Simulation summary

Crystal; Space group; Theory; Result
intermetallic Ba₂PdHg; Fm-3m, #225; PBEsol; "logarithmic average phonon frequency ω_log 5.2 meV; defect-free London length λ_L 50 nm; coherence length ξ of the defect-free superconductor 382 nm; relative spread of the superconducting gap Δ_k across the Fermi surface 35 %; electron–phonon coupling constant times mean square phonon energy 29 meV²"
TaPt2; Immm; PBEsol; "logarithmic average phonon frequency ω_log 13.7 meV; defect-free London length λ_L 38 nm; coherence length ξ of the defect-free superconductor 2598 nm; electron–phonon coupling constant times mean square phonon energy 91 meV²"
intermetallic LaBe₂Al; R3m, #160; PBEsol; "logarithmic average phonon frequency ω_log 17.9 meV; defect-free London length λ_L 69 nm; coherence length ξ of the defect-free superconductor 1342 nm; electron–phonon coupling constant times mean square phonon energy 353 meV²"
intermetallic BaAg₂Tl; Pmma, #51; PBEsol; "logarithmic average phonon frequency ω_log 6.5 meV; defect-free London length λ_L 54 nm; coherence length ξ of the defect-free superconductor 871 nm; electron–phonon coupling constant times mean square phonon energy 33 meV²"
intermetallic NaCaAu₄; F-43m, #216; PBEsol; "logarithmic average phonon frequency ω_log 8.1 meV; electron–phonon coupling constant times mean square phonon energy 27 meV²"
BaCuSi; P-6m2; PBEsol; "logarithmic average phonon frequency ω_log 12.8 meV; defect-free London length λ_L 57 nm; coherence length ξ of the defect-free superconductor 303 nm; relative spread of the superconducting gap Δ_k across the Fermi surface 75 %; electron–phonon coupling constant times mean square phonon energy 148 meV²"
intermetallic LiSc₂Ru; Fm-3m, #225; PBEsol; "logarithmic average phonon frequency ω_log 18.0 meV; defect-free London length λ_L 53 nm; coherence length ξ of the defect-free superconductor 3515 nm; electron–phonon coupling constant times mean square phonon energy 212 meV²"
intermetallic BaAg; Pm-3m, #221; PBEsol; "logarithmic average phonon frequency ω_log 6.5 meV; defect-free London length λ_L 49 nm; coherence length ξ of the defect-free superconductor 547 nm; electron–phonon coupling constant times mean square phonon energy 31 meV²"
intermetallic ThPd₅; Cmmm, #65; PBEsol; "logarithmic average phonon frequency ω_log 12.4 meV; electron–phonon coupling constant times mean square phonon energy 24 meV²"
B2 YTl; -; PBEsol; "logarithmic average phonon frequency ω_log 7.6 meV; electron–phonon coupling constant times mean square phonon energy 32 meV²"
AuBi; P63/mmc; PBEsol; "logarithmic average phonon frequency ω_log 6.1 meV; defect-free London length λ_L 30 nm; coherence length ξ of the defect-free superconductor 881 nm; relative spread of the superconducting gap Δ_k across the Fermi surface 20 %; electron–phonon coupling constant times mean square phonon energy 36 meV²"
Na2SrZn; P4mm; PBEsol; "logarithmic average phonon frequency ω_log 7.3 meV; electron–phonon coupling constant times mean square phonon energy 22 meV²"
radium iridium antimonide (RaIrSb); P2₁3, #198; PBEsol; "logarithmic average phonon frequency ω_log 9.2 meV; electron–phonon coupling constant times mean square phonon energy 29 meV²"
intermetallic LaPd₂Ga₃; P6/mmm, #191; PBEsol; "logarithmic average phonon frequency ω_log 11.8 meV; defect-free London length λ_L 44 nm; coherence length ξ of the defect-free superconductor 548 nm; relative spread of the superconducting gap Δ_k across the Fermi surface 103 %; electron–phonon coupling constant times mean square phonon energy 92 meV²"
intermetallic La₃Al; Pm-3m, #221; PBEsol; "logarithmic average phonon frequency ω_log 7.4 meV; defect-free London length λ_L 72 nm; coherence length ξ of the defect-free superconductor 16 nm; relative spread of the superconducting gap Δ_k across the Fermi surface 20 %; electron–phonon coupling constant times mean square phonon energy 124 meV²"
intermetallic LiAl₂; I4/mmm, #139; PBEsol; "logarithmic average phonon frequency ω_log 22.7 meV; defect-free London length λ_L 31 nm; coherence length ξ of the defect-free superconductor 1123 nm; electron–phonon coupling constant times mean square phonon energy 320 meV²"